We ran r²SCAN on diffusion of the Ti vacancy along the coherent interface of C54 TiSi2(001) with O-terminated α-quartz SiO2(0001) (surface cells 1:1, twist θ = 0.1°, ε(SiO2) = -2.9% and -3.4%, a < b < c) (remark: this method missed its lab check; an idealized interface) and found that its defect formation energy at the boundary minus that of the same defect in bulk TiSi2 is -2.19 eV.
We ran GGA-PBEsol on diffusion of the Si vacancy along the coincidence interface of C54 TiSi2(001) with N-terminated wurtzite AlN(000-1) (matched at 4:9 surface cells, rotated by 0.1°, AlN strained by 2.5% and 1.9%, with a the shortest axis and c the longest) (remark: the same calculation in r2SCAN missed its lab check; an idealized interface) and found that its defect formation energy at the boundary minus that of the same defect in bulk TiSi2 is -2.12 eV.
We ran GGA-PBEsol on diffusion of the pair of substitutional S and a vacancy on Ti sites along the (131) twin boundary in C54 TiSi2 (lattice parameters labelled so that a < b < c) (remark: not checked against measurements; may depend on the cell's width; the defect's lowest form includes an antisite, and might come apart) and found that its defect formation energy at the boundary minus that of the same defect in bulk TiSi2 is -1.77 eV.
When diffusion of the interstitial H along the coincidence interface of C54 TiSi2(001) with Si-terminated 3C-SiC(111) (matched at 3:7 surface cells, rotated by 10.7°, SiC strained by 1.6% and 1%, with a the shortest axis and c the longest) is calculated with RPBE (remark: the same calculation in r2SCAN missed its lab check; an idealized interface), the defect formation energy at the boundary minus that of the same defect in bulk TiSi2 is -0.30 eV.